Calculated properties

* Mg3Cu2ZnO6 in Pm, No. 6: DFT (LDA) calculated bandgap energy 0.0 eV